DFT results

## the reaction CH3C(O)2CHC(CH3)O* → acac* + O* on Ru(0001), acac: acetylacetonate
RPBE//rev-vdW-DF2 results
forward activation barrier from the adsorbed reactant: 0.23 eV

## O₂* → 2 O* on Cp-precovered Rh(111) (1.3 Cp/nm²), slab area 1.57 × 10⁻¹⁴ cm² per cell
rev-vdW-DF2 results
remark: this method missed its lab check on clean surfaces' barriers
forward activation barrier from the adsorbed reactant: 0.06 eV
Ea of the reverse step, with the products adsorbed apart as the reference: 2.66 eV

## reaction Ir(EtCp)(chd)* → Ir(cyclo[C(CHCH3)CHCHCHCH])(chd)* + H* on Ir(211) precovered with 7.7 O per nm², 1.82 nm² cell, chd: 1,3-cyclohexadiene
r2SCAN+rVV10//rev-vdW-DF2 results
remark: the same calculation in rev-vdW-DF2 missed its lab check on clean surfaces' barriers; DFT didn't follow the whole path
forward activation barrier from the adsorbed reactant: 0.04 eV
ETS − E(gas-phase reactant): -2.27 eV

## CHCHC(O)CHCHCCH* → CHCHC(O)CHCHC* + CH* on Mo(110)
RPBE//rev-vdW-DF2 results
forward activation barrier from the adsorbed reactant: 0.70 eV